Calculated properties

compound; symmetry; system; functional; remark; result
IrTiSi2(001) slab; #11; 18.1 Å thick layer; DFT (LDA); doubtful: it includes the strain energy of another functional's geometry; γ_surf 2.3 J/m2
ZrHf2C3; #164; -; DFT-PBE; -; N(E) within ~0.4 eV of EF 0.146 states/eV per atom
face-centered cubic Ru(311) slab; -; 4.6 Å thick layer; EAM (force field); -; γ_surf 3.0 J/m2
EuTe(001) slab; #225; 15.9 Å thick layer; revPBE; doubtful: it includes the strain energy of another functional's geometry; γ_surf 0.1 J/m2